First-principles data

- Lu2Si2S7 (space group C2/m): N12 (remark: doubtful: it includes the strain energy of another functional's geometry) enthalpy of formation -1.06 eV/atom
- Ba2Mg2As2O (space group P63/mmc): TASK theoretical direct band gap 2.494 eV
- AgCuPbSiTe4 (space group I-4): GGA-PBEsol (remark: without LO-TO splitting) highest-frequency Γ mode without LO–TO splitting 332 cm⁻¹
- MgC2 (space group P42/mnm), +1.6% biaxial strain in the (110) plane: r²SCAN cell volume per atom 13.1 Å3/atom